Simulation summary

At the DFT-r2SCAN level, an O atom (bonded to 2 Ga and 1 Zn; to 1 In, 2 Ga and 1 Zn without the defect; 3.20 Å from the defect) at interstitial H (charge +1; as a hydroxyl; nearest metals Ga at 2.6 Å, In at 2.7 Å, In at 2.7 Å, Ga at 3.0 Å and Zn at 3.4 Å) in amorphous form of InGaZnO4 (remark: such values missed their lab check; a learned potential made the glass; includes a lasting rearrangement of the glass) shows a ¹⁷O quadrupolar coupling constant C_Q of 3.51 MHz and a ηQ of 0.59.
According to HSE06 on r2SCAN geometries, an O atom (bonded to 3 In and 1 Zn; 3.24 Å from the defect) at interstitial H (charge +1; as a hydroxyl; nearest metals Zn at 2.4 Å, In at 2.5 Å, Zn at 2.7 Å, In at 2.8 Å and Ga at 2.8 Å) in amorphous In-Ga-Zn oxide (In:Ga:Zn = 3:1:2) (remark: such values missed their lab check; a learned potential made the glass) has a ¹⁷O quadrupolar coupling constant C_Q of -1.72 MHz.
According to DFT-r2SCAN, an O atom (bonded to 1 In and 2 Ga; 3.76 Å from the defect) at an O vacancy (charge 0; the missing O was bonded to 2 In and 1 Ga; nearest metals Ga at 1.6 Å, In at 1.7 Å, In at 2.7 Å, In at 2.9 Å and Ga at 3.4 Å) in amorphous In-Ga mixed oxide with a molar In-to-Ga ratio of 1:2 (remark: such values missed their lab check; a learned potential made the glass) has a ¹⁷O quadrupolar coupling constant C_Q of 5.30 MHz and a ηQ of 0.42.
According to LAK on r2SCAN geometries, an O atom (bonded to 1 In and 2 Ga; 2.95 Å from the defect) at two interstitial H from a split H2 (charge 0; as one H on metal and a hydroxyl; the metals nearest to either H are Zn at 1.6 Å, Zn at 2.5 Å, In at 2.6 Å, In at 2.6 Å and In at 2.8 Å) in a-In–Ga–Zn–O with cation ratio In:Ga:Zn = 1:1:2 (remark: such values missed their lab check; a learned potential made the glass) has a ¹⁷O quadrupolar coupling constant C_Q of 4.19 MHz.